Computed values

We ran r²SCAN on Cu2BeSiTe4 (space group I-42m) and found that its total magnetic moment per atom is 0.00 μ_B/atom.

We ran r²SCAN on hexagonal PtPb and found that its total magnetic moment per atom is 0.00 μ_B/atom.

We ran r2SCANh on tetragonal Bi1 Cu1 O1 S1 (space group #129) and found that its total magnetic moment per atom is 0.00 μ_B/atom.

We ran r²SCAN on hexagonal B3 Os1 Re6 (space group #186) and found that its total magnetic moment per atom is 0.00 μ_B/atom.

When cubic Co1 F3 In1 (space group #221) is calculated with r2SCAN+U, the total magnetic moment per atom is 0.00 μ_B/atom.

We ran r²SCAN on cubic ordered CsHg0.5Cd0.5F3 (space group #225) and found that its total magnetic moment per atom is 0.00 μ_B/atom.

When monoclinic Er1 O3 Rb3 (space group #12) is calculated with r²SCAN (remark: 4f moments left out), the total magnetic moment per atom is 0.00 μ_B/atom.

When tetragonal In3 Li3 Ni2 (space group #122) is calculated with r²SCAN, the total magnetic moment per atom is 0.00 μ_B/atom.

When orthorhombic Cd1 Cl3 Fe1 O1 (space group #63) is calculated with r2SCAN+U, the total magnetic moment per atom is 0.00 μ_B/atom.

When NdBi2AuO4 (space group P4/mmm) is calculated with r²SCAN (remark: 4f moments left out), the total magnetic moment per atom is 0.00 μ_B/atom.

When orthorhombic As2 K2 Rh1 (space group #63) is calculated with PBEsol, the total magnetic moment per atom is 0.00 μ_B/atom.

When hexagonal Gd1 H3 (space group #194) is calculated with r²SCAN, the total magnetic moment per atom is 0.00 μ_B/atom.

When cubic Ga1 Ni7 (space group #225) is calculated with PBE, the total magnetic moment per atom is 0.40 μ_B/atom.

We ran r²SCAN on monoclinic Cl3 H3 N1 P1 (space group #8) and found that its total magnetic moment per atom is 0.00 μ_B/atom.

We ran r2SCANh on trigonal Cu2 Lu1 O4 Sc1 (space group #164) and found that its total magnetic moment per atom is 0.00 μ_B/atom.

We ran r²SCAN on hexagonal Hg1 Mg2 Tl1 (space group #194) and found that its total magnetic moment per atom is 0.00 μ_B/atom.